With r²SCAN+D3(BJ)-ATM, we obtain for monoclinic ordered GaSb<sub>0.5</sub>As<sub>0.5</sub> (Cm, monoclinic) an energy relative to the composition-weighted average of GaAs and GaSb in their P63mc forms of 35.18 meV atom⁻¹.